First-principles data

When O substituting for C in Ti2C (space group C2/m) (1 in 12) is calculated with revPBE (remark: doubtful: it includes the strain energy of another functional's geometry), the substitution energy E_sub is -2.9 eV.

When N substituting for C in Nb2C (space group Pnma) (1 in 8) is calculated with PBEsol, the substitution energy E_sub is -1.6 eV.

When Ag substituting for Ir in C15 YIr2 (space group Fd-3m) (1 in 16) is calculated with r2SCAN, the substitution energy E_sub is 1.3 eV.

When a Bi_Sn center in Se4 Sn1 Zr1 (space group P2/m) (on 1 of 4 sublattice sites) is calculated with MACE-MPA-0 (machine-learned potential) (remark: doubtful: it includes the strain energy of another functional's geometry), the substitution energy E_sub is 0.3 eV.

When a Ta_Zr center (site 2 of 2) in H4 Hf1 Zr1 (space group Imma) (on 1 of 4 sublattice sites) is calculated with MACE-MPA-0 (machine-learned potential) (remark: doubtful: it relaxed to a cell whose proportions differ from the given one's by over 8%), the substitution energy E_sub is 1.5 eV.

When a La_Th center in B6 Th1 (space group Pm-3m) (on 1 of 4 sublattice sites) is calculated with r2SCAN (remark: doubtful), the substitution energy E_sub is -0.7 eV.

When Sb substituting for Ge in SnGeS4 (space group I41/a) (1 in 10) is calculated with r2SCAN (remark: doubtful: it includes the strain energy of another functional's geometry), the substitution energy E_sub is 1.6 eV.

When a Pd_Ag center (next to 12 Ag) in Ag3 Cu2 In1 (space group P-6m2) (on 1 of 12 sublattice sites) is calculated with r2SCAN, the substitution energy E_sub is -0.3 eV.

When an In_Cd center (4-fold site) in Cd1 O4 Sc2 (space group R3m) (on 1 of 4 sublattice sites) is calculated with LAK (remark: doubtful: it includes the strain energy of another functional's geometry), the substitution energy E_sub is 0.8 eV.

When a Zn_Ni center (site 1 of 2) in Ni3 Pt2 (space group C2/m) (on 1 of 18 sublattice sites) is calculated with PBE, the substitution energy E_sub is -0.7 eV.

We ran MACE-MPA-0+D3(BJ) (machine-learned potential) on a S_N center (site 2 of 4) in Al3 N4 Y1 (space group P3m1) (on 1 of 16 sublattice sites) and found that its substitution energy E_sub is 1.1 eV.

We ran rev-vdW-DF2 on a Sc_Ti center in B1 TiC (on 1 of 16 sublattice sites) (remark: doubtful: it includes the strain energy of another functional's geometry) and found that its substitution energy E_sub is 1.2 eV.